DFT results

Q: What does DFT (r2SCAN) give for ZrNbCo4 (F-43m, No. 216)?
A: The density is 8.64 g/cm³, the energy above competing phases is 84 meV/atom, the cohesive energy is 5.25 eV/atom and the states at Fermi level is 0.94 per eV per atom.